First-principles data

Al4TeSeS2 (space group R3m)
functional: rev-vdW-DF2
atomic volume: 24.9 Å^3/atom

GaAl5N5P (space group P3m1)
functional: MACE-MPA-0 (machine-learned potential)
second-order elastic constant C44: 71.78 GPa
Hill-averaged Poisson ratio: 0.280
empirical Vickers hardness estimate: 11.67 GPa
polycrystalline longitudinal sound velocity: 8.468 km/s
shear sound speed (polycrystalline): 4.680 km/s
Debye characteristic temperature from elastic data: 678.3 K

HfTiSn2C4 (space group P3m1)
functional: r2SCAN+D3(BJ)
effective mass of electrons: 0.54 m_e

YBiO2I2 (space group P4mm), +2% biaxial strain in the (001) plane
functional: MACE-MPA-0+D3(BJ) (machine-learned potential)
E_strain: 7.804 meV per atom
mean in-plane stress (negative in compression): 2.527 GPa

NbRh2Hg (space group I4/mmm)
functional: DFT-PBEsol
B0: 228 GPa

ordered Mg0.5Zn0.5O (space group R3m), at a pressure of 5 GPa
functional: DFT-PBEsol
lowest zone-centre optic mode frequency (negative when imaginary): 109.0 cm^-1
mean phonon thermal conductivity κph at a temperature of 300 K: 44.37 W/(m·K)
κph(300 K) perpendicular to the c axis: 50.27 W/(m·K)
c-axis lattice thermal conductivity at 300 K: 32.55 W/(m·K)
orientation-averaged phonon thermal conductivity at 300 K for isotopically pure material: 48.77 W/(m·K)

Sr2CN2O (space group R-3m)
functional: MS1
atomic volume: 17.2 Å^3/atom

alpha-Ga2O3, biaxially strained by +3% in the (10-10) plane, cell otherwise fixed
functional: GFN1-xTB (tight binding)
E_strain: 15.07 meV per atom
mean in-plane stress (negative in compression): 6.708 GPa